{"compound": "amorphous In-Ga oxide (In:Ga = 1:5)", "system": "O atom (bonded to 3 Ga; 2.56 Å from the defect) at interstitial H (charge -1; as H on metal; nearest metals Ga at 1.5 Å, Ga at 3.0 Å, Ga at 3.0 Å, Ga at 3.2 Å and Ga at 3.3 Å)", "method": "r²SCAN", "remark": "such values missed their lab check; a learned potential made the glass; usually not the lowest form at this charge", "quadrupole coupling C_Q of ¹⁷O [MHz]": 5.45, "field-gradient asymmetry η": 0.56}